Computed values

PbSbS2Cl (P21/m) / r2SCAN+rVV10 / hole density of states mass: 3.2 m_e / effective density of valence states at 300 K: 1.4e+20 per cm³ / distance to the next valence band: 0.09 eV